Simulation summary

We ran RPBE//rev-vdW-DF2 on an adlayer of atomic Co on Co/Si-terminated CoSi(100) (1.17 nm² cell) (remark: not checked against measurements) and found that its mean formation energy per adsorbate (0.9 per nm², against Co(s)) is 0.96 eV, its mean formation energy per adsorbate (20.5 per nm², against Co(s)) is 0.28 eV and its mean formation energy per adsorbate (23.0 per nm², against Co(s)) is 0.39 eV.
When an isolated pair of neutral K and Ag atoms (lowest electronic state found, spin-unrestricted) is calculated with scalar-relativistic r²SCAN, the net number of unpaired spins (0.25 Å apart) is 0.00, the net number of unpaired spins (0.3 Å apart) is 0.00, the net number of unpaired spins (0.35 Å apart) is 2, the net number of unpaired spins (0.5 Å apart) is 2, the net number of unpaired spins (0.6 Å apart) is 2 and the net number of unpaired spins (0.7 Å apart) is 0.00.
When rhombohedral Hf2Be17 intermetallic (R-3m, rhombohedral) (after r2SCAN structural relaxation) is calculated with LAK + Boltzmann transport with a constant mean free path (remark: the same calculation in r2SCAN missed its lab check), the apparent carrier density from the size of the mean Hall coefficient at 295 K is 2.22 ×10²² cm⁻³ and the Hall mobility at 295 K per nm of mean free path is 1.54 cm²/(V s).
We ran HSE06 ΔSCF on an Al atom (bonded to 4 O at 1.70 to 1.89 Å; 0.7 Å into the amorphous InGaZn4O7 from the interface) in a stack of amorphous Al2O3 on an amorphous InGaZn4O7 substrate (remark: atoms' shifts narrowly missed their lab check; one small model of the interface; the frozen core made Al's shifts 12% off in test molecules; includes this model's interface dipole) and found that its core-level Al 2p binding-energy shift (relative to the mean line inside the amorphous Al2O3) is -0.17 eV.
When an additional ruthenium atom in the amorphous Pd80Si20 matrix (largest-void insertion with ionic relaxation, mean of the per-site values) is calculated with PBEsol on r²SCAN geometries (remark: not checked against measurements; a learned potential made the glass), the solution energy (against bulk Ru) is 1.57 eV.
When the aqueous oxidation of the Si-Si bond of SiH2(OH)-SiH2BH3⁻ (a cluster model of boron-doped silicon) by HO2⁻ (extra explicit H2O: 3, etchant: 1 mol/L, reaction type: multistep oxidation) is calculated with ωB97M-V/C-PCM//B3LYP-D4 (remark: this method missed its lab check; continuum solvation is poor at so high a charge), the Gibbs energy barrier at 25 °C (largest rise from the reactants or any minimum reached first) is 49.8 kJ/mol and the log10 of the Eyring rate per bond in s⁻¹ (25 °C, 1 mol/L of etchant) is 4.1.
We ran RPBE + defect scattering theory on chlorine displaced off-center from the osmium lattice site in cubic osmium silicide OsSi (Pm-3m, cubic) (remark: not checked against measurements; spin-orbit coupling would change it) and found that its residual resistivity in the dilute limit is 22.3 μΩ cm per at.%.
We ran HSE06 on r²SCAN+rVV10 geometries on 2D NbOBr2 (monolayer, NbOI2 prototype) (biaxial strain of -4%, optimized from a polar starting geometry) (remark: not checked against measurements; it has no polar well) and found that its valence band maximum relative to the vacuum above (at S) is -6.469 eV and its conduction band minimum relative to the vacuum above (at Γ) is -4.600 eV.
When the C2/m CuAl(010) / 7.4 Cl atoms per nm² / C2/m CuAl(010) junction (listed from the bottom up, close-packed rows parallel) is calculated with PBEsol (remark: the same calculation in r2SCAN missed its lab check; an idealized interface; the parted faces rebuild; a small or negative work is unsure; a lower structure may exist), the work of separation (at the weakest cut) is 0.13 J/m².
When the ligand transfer F* + HCl → Cl* + HF, which hands Cl to a top La atom (originally bonded to 9 F) on LaF3 (0001) (1.33 nm² supercell) is calculated with transition-state theory on ωB97M-V//r²SCAN+rVV10 (remark: r2SCAN+rVV10 missed its lab check on barriers; the products lie above the transition state), the log10 of the rate of crossing the barrier in s⁻¹ (from the gas at 1 Torr, per free site, 350 °C) is 4.6, the log10 of the rate constant of crossing the barrier in s⁻¹ (from the adsorbed state, 150 °C) is 10.1, the log10 of the rate constant of crossing the barrier in s⁻¹ (from the adsorbed state, 250 °C) is 10.5 and the log10 of the rate constant of crossing the barrier in s⁻¹ (from the adsorbed state, 350 °C) is 10.8.
We ran rev-vdW-DF2//r²SCAN+rVV10 on the reaction SiH3(nBu) → SiH2(nBu)* + H* (SiH3(nBu) = butylsilane) on clean TiN(100) surface (surface cell area 1.16 nm²) (remark: not checked against measurements) and found that its reaction energy (from the separated reactants to the adsorbed products) is -0.31 eV.
We ran HSE06 (relaxed in HSE06) on an interstitial O2 molecule in amorphous In-Ga-Zn oxide (In:Ga:Zn = 4:2:3) (Fermi level at the conduction band minimum, against O2 gas) (remark: a learned potential made the glass; not checked against measurements, and a related check on crystals missed; without dispersion) and found that its standard deviation over sites beside voids of the formation energy (charge -1) is 0.49 eV, its standard deviation over sites beside voids of the formation energy (charge -2) is 0.73 eV and its standard deviation over sites beside voids of the formation energy (charge 0) is 0.38 eV.
We ran PBE0-D3(BJ)/SMD//B3LYP-D4 with no outer waters and a literature proton hydration energy on the aqueous-phase ligand substitution step [SnCl2(OH)4]²⁻ + H⁺ + Cl⁻ ⇄ [SnCl3(OH)3]²⁻ + H2O (remark: not checked against measurements, and ωB97M-V/SMD's mean absolute error on binding constants is 8.1 log units) and found that its log10 of the equilibrium constant at 25 °C is 13.5.
We ran ωB97M-V//ωB97X-D3(BJ) on gaseous FeH2 (name: iron dihydride) and found that its ground-state spin multiplicity is 5.
We ran transition-state theory on HSE06-D3(BJ)//r²SCAN+rVV10 on the reaction O-H* + RuCpEt(CO)2 → O-Ru(C5H5)(CO)2* + C2H6 (RuCpEt(CO)2 = dicarbonyl(cyclopentadienyl)(ethyl)ruthenium) at a full inhibitor layer of bis(dimethylamino)dimethylsilane (bound by SiMe2(NMe2)2 + H* → SiC4H12N* + C2H7N; 0.7 per nm²) on methylated amorphous SiO2 with 2.8 × 10¹⁴ Si-CH3/cm² and 1.4 × 10¹⁴ OH/cm² (SiOCH model) (A = 1.45 nm², P = 10 Pa) (remark: not checked against measurements; an unconfirmed saddle; one patch of a glass that a learned potential made; the separated products may be too high; the slab may have a lower form; with estimated vibrations) and found that its log10 of the net rate per site in s⁻¹, ignoring competing reactions (150 °C) is -20.8, its log10 of the net rate per site in s⁻¹, ignoring competing reactions (250 °C) is -17.1 and its log10 of the net rate per site in s⁻¹, ignoring competing reactions (350 °C) is -14.5.
We ran r²SCAN+rVV10//rev-vdW-DF2 on the CH3NHCH2* → CH3NHCH* + H* step on the Ni-terminated δ-Ni2Si(100) slab (axes b < a < c) (remark: not checked against measurements) and found that its reaction energy (each species adsorbed separately) is 0.31 eV.
When the gas-phase ion-pair formation e⁻ + HfF4(NHMe2) → HfF3(NHMe2)⁺ + F⁻ + e⁻ is calculated with r²SCAN-D4//ωB97X-D3(BJ) (remark: not checked against measurements), the thermochemical threshold energy at 0 K is 9.22 eV.
When gaseous NC4H8 (name: the neutral radical of the pyrrolidino ligand) is calculated with CCSD(T)//ωB97X-D3(BJ), the adiabatic electron affinity is 0.61 eV.
When the etch step (*N)2(*NH)Si(CH3) + HF(g) → (*N)2SiF(CH3)···*NH2 (HF adding across the Si-N back bond (to *NH)) on β-Si3N4(0001) slab capped with 6.0 NH2/nm² and 6.0 NH/nm² (cell area 1.50 nm²) is calculated with HSE06-D3(BJ)//r²SCAN+rVV10 with a ωB97M-V cluster correction (remark: not checked against measurements), the adsorption energy before reaction (negative if bound) is -0.73 eV and the reaction energy (from the separated reactants to the product) is 0.57 eV.
When Hacac adsorbed on Sc/Si-terminated ScSi(010) (axes c < a < b) (Hacac: acetylacetone (enol)) is calculated with rev-vdW-DF2 (remark: this method missed its lab check on binding energies; the program warned about an electronic state), the harmonic free energy of adsorption at 10 Pa (200 °C) is -1.32 eV, the harmonic free energy of adsorption at 10 Pa (300 °C) is -1.02 eV and the harmonic free energy of adsorption at 10 Pa (400 °C) is -0.73 eV.
When the reaction Si2Cl6(g) → Si2Cl5* + Cl* (dissociative adsorption) at two bonded surface atoms (bare Si and bare Si) on Si(110) (rest of the surface covered with H) (cell area 1.25 nm²) is calculated with HSE06-D3(BJ)//r²SCAN+rVV10 (remark: r2SCAN+rVV10 missed its lab check on barriers), the activation barrier (from the adsorbed state) is 0.27 eV, the transition-state energy (relative to the separated reactants) is -0.33 eV, the reverse barrier is 2.16 eV and the overall barrier (largest rise from any state to a later one) is 0.27 eV.
We ran rev-vdW-DF2 on MoO2Br2/Mo3Si(110) (Si-terminated) and found that its Mo-O bond length within the adsorbate is 2.06 Å.
We ran scalar-relativistic CCSD(T) on a two-atom system of uncharged P and I in free space (CM-frame energies, classical scattering off the repulsive wall of the lowest electronic state found) (remark: not checked against measurements) and found that its momentum-transfer cross section (at 100 eV) is 4.54 Å², its momentum-transfer cross section (at 300 eV) is 2.63 Å² and its momentum-transfer cross section (at 1000 eV) is 1.33 Å².
When O at the Mo Σ3 (111) symmetric tilt GB with [1-10] tilt axis (bcc) (A = 0.69 nm² per solute) is calculated with r²SCAN (remark: only its sign was checked against measurements), the Rice-Wang change in the work of separation per solute atom (negative if embrittling) (solute at its most stable site on either fracture surface) is -0.85 eV and the change in the work of separation per area (solute at its most stable site on either fracture surface) is -0.20 J/m².